Computed values

trigonal Rb2PtC2 (P-3m1) by DFT (PBEsol) → compression modulus 40 GPa
tetragonal Ti2ZrC3 (I4/mmm) by DFT (PBEsol) → compression modulus 247 GPa